DFT results

| formula | case | method | remark | aluminum 2p3/2 core-electron binding energy shift (ΔCEBE) from the same level in the substrate [eV] |
|---|---|---|---|---|
| chlorinated α-Al2O3(0001), with 5.1 terminal Cl and 5.1 bridging OH per nm² | surface Al atom (bonded to 5 O; 4.1 Å below the adsorbate-free surface's top heavy atom) beside the adsorbed product of the step O-H* + SiH(NMe2)3 → O-SiH(NMe2)2* + HNMe2, adsorbed at a surface density of 0.73 × 10¹⁴ per cm² | HSE06 ΔSCF on r2SCAN+rVV10 geometries | its lab check passed, but had no case like this; the product may have lower forms | 0.15 |